Calculated properties

Calculations on a (130)-oriented K3Hg8In3 surface (space group Immm) with r²SCAN+rVV10 yield a work function Φ of 3.43 eV.
Calculations on the (111) surface of ZrCuZn5 (space group P4/mmm) with DFT-r2SCAN yield a work function Φ of 4.02 eV.
With DFT-r2SCAN, we obtain for a (102)-oriented FeRh2Cd surface (space group P4/mmm) a work function Φ of 4.58 eV.
Calculations on the (041) surface of NbMoB (space group Cmcm) with DFT-r2SCAN yield a work function Φ of 4.85 eV.
With DFT-r2SCAN, we obtain for a (100)-oriented MgPtIn surface (space group Pnma) a work function Φ of 3.37 eV.
With DFT-r2SCAN, we obtain for a (31-1)-oriented Ta2NiSi2 surface (space group C2/m) (spin-paired calculation) a work function Φ of 4.53 eV.
With r²SCAN+rVV10, we obtain for a (130)-oriented Ti3SiN surface (space group Cmcm) a work function Φ of 4.11 eV.
Calculations on a (001)-oriented Sc4TiN4 surface (space group I4/m) with DFT-r2SCAN yield a work function Φ of 2.76 eV.